First-principles data

Crystal & Case & Functional & Remark & Energy of the heaped or upright form less the flat-lying form [eV] \\
\hline
5-atom rhodium nucleus on the clean TiN(100) surface & unreacted with the surface & RPBE & the same calculation in r2SCAN+rVV10 missed its lab check & -1.01 \\